## AlB₅N₆ in P3m1, #156, +2.25% biaxial strain in the (0001) plane
DFT (r2SCAN) results
volume: 7 Å³ per atom